Computed values

rearranged bare-surface C54-TiSi2(001) with 5.1 O atoms per nm² adsorbed, reaction H2O(g) → O(surface) + H2(g), simulation cell with a 1.57 nm² cross-section parallel to the surface
functional: rev-vdW-DF2//r2SCAN+rVV10
remark: not checked against measurements; a rebuilt layer, which a real surface needn't reach
coverage-averaged reaction energy, 0 → this coverage: -1.63 eV

CoSi2(111) with Si–Co–Si trilayer termination and 16.4 Cl atoms nm⁻² adsorbed on the initially clean surface, reaction HCl(g) → Cl(surface) + 1/2 H2(g), simulation cell with a 1.10 nm² cross-section parallel to the surface
functional: rev-vdW-DF2//r2SCAN+rVV10
remark: not checked against measurements; a rebuilt layer, which a real surface needn't reach; r2SCAN+rVV10's magnetism here may be an artefact
coverage-averaged reaction energy, 0 → this coverage: -0.66 eV

Si(110):H, one H on each top Si atom, after substituting I for 4.8 H per nm², reaction H(surface) + HI(g) → I(surface) + H2(g), simulation cell with a 1.25 nm² cross-section parallel to the surface
functional: r2SCAN+rVV10
remark: this method missed its lab check on metals
coverage-averaged reaction energy, 0 → this coverage: -0.77 eV
mean energy change of the reaction on going from 2.4 nm⁻² to this coverage: -0.65 eV

H-adsorbed Au(100) (θ = 8.9 H/nm², initially adsorbate-free surface), reaction H(g) → H(surface), simulation cell with a 1.34 nm² cross-section parallel to the surface
functional: rev-vdW-DF2//r2SCAN+rVV10
remark: r2SCAN+rVV10 missed its lab check
coverage-averaged reaction energy, 0 → this coverage: -2.31 eV